Computed values

At the DFT-r2SCAN level, Mg4Rh3Ag (I4/mmm) shows an interband ε2 at 0.5 eV of 37, an interband ε2 at 0.75 eV of 32, an interband ε2 at 1 eV of 31, an interband ε2 at 1.25 eV of 28, an interband ε2 at 1.5 eV of 23 and an interband ε2 at 2 eV of 15.